## orthorhombic Ti₂Ga in Cmcm
r2SCAN results
lattice constant a: 3.031 Å
lattice constant b: 13.97 Å
lattice constant c: 4.563 Å

## tetragonal ScTiNi₄Al₂ in P4/mmm, Al-site Si (14-fold site), on 1 of 8 sublattice sites
r2SCAN results
lattice constant a: 4.176 Å
lattice constant c: 5.933 Å
mean distance from the doped site to its 14 nearest neighbours: 2.739 Å
change in volume per atom: -0.760 %

## kotulskite (PdTe) in P63/mmc, Br substituting for Te, 1 in 16
r2SCAN results
lattice constant a: 4.173 Å
lattice constant c: 5.760 Å
mean distance from the doped site to its 6 nearest neighbours: 2.920 Å
change in volume per atom: -0.041 %

## Al2NP in Pmc21
r2SCAN results
lattice constant a: 3.471 Å
lattice constant b: 6.047 Å
lattice constant c: 5.623 Å